formula, symmetry, case, theory, remark, result
La3NbO7, Cmcm, "neutral Nb-site vacancy, 44-atom cell", DFT (r2SCAN), -, mean radial displacement of the defect's first coordination shell (positive outward) 0.235 angstrom; displacement d_max of the most displaced host atom 0.303 angstrom
YbCoIn5, P4/mmm, "neutral Co-site vacancy, 28-atom cell, from the pure elements", DFT-PBEsol, -, formation energy 0.49 eV
La4CuO7, C2/m, "Hf incorporated on the La sublattice (8-fold site), 1 in 12", vdW-DF-C09, doubtful: it includes the strain energy of another functional's geometry, substitution energy 0.09 eV
CaPdAgSi2, I-4m2, "(100) surface, 4.2 Å film", hybrid DFT (HSE06), doubtful, N(E) within ~0.2 eV of E_F 0.280 states/eV per atom
CuAg3Zn2Si2S8, C2, -, DFT-PBEsol, -, cell volume per atom 19.4 Å³/atom
stannite-type CZGS, -, "Ag incorporated on the Ge sublattice, 1 in 4", DFT-PBEsol, -, substitution energy 1.95 eV
Ta5Au, Cmmm, -, DFT-PBEsol, -, lowest optical phonon frequency at Γ (imaginary shown as negative) 78.62 cm^-1
Hf6NiSe2(10-10) surface, P-62m, 6.3 Å film, DFT-PBEsol, -, surface energy σ 1.45 J m-2
In4Sb4SeS3, Cm, -, rev-vdW-DF2, -, average electron effective mass 0.50 m_e
WMoTe4, Cmm2, "sheet, 2 layers", rVV10, -, electron affinity (EA) 3.92 eV
Sn2SSe3, Pmn21, "atomically thin sheet, 1 layer", HSEsol, -, theoretical band gap E_g 1.52 eV
BC2V6, R-3, -, DFT (r2SCAN), -, volumetric mass density 5.719 g/cm3; average nearest-neighbor distance ⟨d_NN⟩ 2.033 angstrom; lattice parameter a 5.018 angstrom; unit-cell parameter c 13.60 angstrom; average distance between C and its 6 nearest neighbours 2.029 angstrom; average distance between B and its 6 nearest neighbours 2.071 angstrom
PaCl4, I41/amd, "(001) surface, 7.5 Å film", hybrid DFT (HSE06), -, ionisation energy 6.19 eV
Ti2Ni3Cu3, R32, -, DFT (r2SCAN), -, N(E) within ~0.4 eV of E_F 0.442 states/eV per atom
Ba7Sb4O, C2/m, -, DFT-PBEsol, -, reciprocal of the direction-averaged inverse hole effective mass 1.448 m_e; G_VRH 11.54 GPa; VRH Young's modulus 29.92 GPa; Poisson's ratio (Hill) 0.296; polycrystalline P-wave velocity 2.833 km/s
In2Ga2AsSb3(11-20) surface, P3m1, 11.0 Å film, r²SCAN+D3(BJ), -, ionisation energy 4.85 eV
Mg3BeC4N8, I222, -, HSE06+BSE, -, binding energy of the lowest Q = 0 exciton 1.274 eV; refractive index at λ = 589 nm from the Bethe–Salpeter equation 1.823
Hg2Zn3S2Te3(010) surface, Imm2, 4.2 Å film, AM05, -, electron affinity (EA) 3.37 eV
La2Au3ZnGa4, P-4m2, "neutral Ga-site vacancy (site 3 of 3), 30-atom cell, from the pure elements", MACE-MPA-0 (machine-learned potential), -, formation energy 1.44 eV
Nb3Ru4Al, P4/mmm, "neutral Nb-on-Al antisite, 32-atom cell", DFT-PBEsol, -, N(E) within ~0.4 eV of E_F 0.849 states/eV per atom
K2CdGeSe4, I-42m, -, hybrid DFT (HSE06), -, theoretical band gap E_g 2.85 eV
VRhSb, F-43m, "(110) surface, 6.4 Å film", DFT-PBEsol, -, N(E) within ~0.2 eV of E_F 0.778 states/eV per atom; degree of spin polarisation around E_F 67.83 %; largest on-site spin moment 1.455 Bohr magnetons
Cs2SCl4Br2, I4/mmm, -, N12, -, theoretical maximum bandgap in the neighbourhood of the Fermi energy 2.025 eV; theoretical electronic gap between occupied and empty levels 2.025 eV
Ba4C2N4Br2ICl, P1, -, DFT (r2SCAN), -, alloy formation enthalpy from the Cm parent compounds Ba2CN2BrI and Ba2CN2BrCl 4.604 meV per atom